Computed values

Task: estimate the r2SCAN result for Ti2GeSi3 (C222) (-0.75% uniaxial strain along [001]).
Answer: lattice constant a 4.853 Å, lattice constant b 8.343 Å, lattice constant c 8.526 Å, density 4.862 g/cm³, mean distance to the nearest neighbour 2.523 Å and shortest distance from Ti to its first shell of neighbours 2.532 Å